Computed values

We ran WC on TaNbP2 in Imm2 and found that its computed band gap is 0.00 eV.
When Sn5Si3 in P-43m is calculated with PET-OMat-S (machine-learned potential), the energy of formation is 0.14 eV per atom.